Crystal & Symmetry & System & Method & Remark & Segregation energy to the dislocation for charge state +1, sign chosen so that positive means attraction [eV] \\
\hline
GaN (gallium(III) nitride) & #186 & O_N at an a-type edge threading dislocation, Burgers vector 1/3⟨11-20⟩, line along [0001], glide plane (1-100), core structure: 8 ring, one defect per 10.4 Å of line & dielectric-dependent r²SCAN hybrid on r²SCAN geometries & the same calculation in r2SCAN missed its lab check in Si; the clean core has a lower form, which was corrected for & 1.19 \\